Simulation summary

According to PBEsol, silicon impurity at the (11-24)[1-100] symmetric tilt boundary in hexagonal close-packed ruthenium (areal solute density 1/0.65 nm⁻²) (remark: only its sign in r2SCAN was checked against measurements) has a Δ(2γ_int) per solute atom in the Rice-Wang model, solute in the as-cleaved position (negative = embrittling) of -0.83 eV.

At the r2SCAN level, F at the coherent interface of W(001) with TiN(001) (interfacial solute density of one atom per 0.80 nm², 1:1 surface cells in coincidence at 0°, TiN side strained by 5.9% and 5.9%) (remark: this method missed its lab check; an idealized interface, with no sites tried inside the TiN; a lower, rearranged form isn't counted; the host has moments that may be an artifact) shows a Rice-Wang change in cleavage work per impurity atom (negative when embrittling), impurity left on the TiN side of the cleaved interface of -4.84 eV and a W_sep(segregated) − W_sep(clean) per unit area, solute on the TiN fracture surface of -0.97 J/m².

According to RPBE, Mo_Al at the Σ5 (310)[001] STGB of CsCl-type RhAl (areal solute density 1/0.84 nm⁻²) (remark: not checked against measurements) has a Δ(2γ_int) per solute atom in the Rice-Wang model, solute in the as-cleaved position (negative = embrittling) of 0.60 eV.

At the RPBE level, S on W sites at the (211) twin boundary in C11b WSi₂ (areal solute density 1/0.85 nm⁻²) (remark: not checked against measurements) shows a Rice-Wang change in work of separation per solute atom, solute at its most stable site on either fracture surface (negative if embrittling) of -3.11 eV.